| compound | space group | system | functional | result |
|---|---|---|---|---|
| Co2Ag2Ir3 | Cm | +1.6% biaxial strain in the (001) plane, other dimensions held | PBEsol | average nearest-neighbor distance 2.566 angstrom; minimum first-shell coordination distance d_min of Ir 2.517 angstrom; longest center-to-vertex distance in the Ir coordination polyhedron 3.135 angstrom |
| NbRb2SeCl5 | I4mm, #107 | - | r²SCANh | theoretical smallest direct gap 2.626 eV; median ħω of optical transitions 7.942 eV |
| Pb4CdS5 | I4/mmm, #139 | uniaxial [100] strain of +1% | HSE06 | length of lattice vector c 29.33 angstrom; crystal density 7.081 g cm⁻³; average nearest-neighbor distance 2.721 angstrom; minimum first-shell coordination distance d_min of S 2.594 angstrom; longest center-to-vertex distance in the S coordination polyhedron 3.296 angstrom; mean transverse strain ε_trans -0.281 % |
| NiPt2Ti3Si3 | P3m1, #156 | - | r²SCAN | lattice parameter a 4.079 angstrom; length of lattice vector c 10.00 angstrom; crystal density 7.798 g cm⁻³; average nearest-neighbor distance 2.459 angstrom |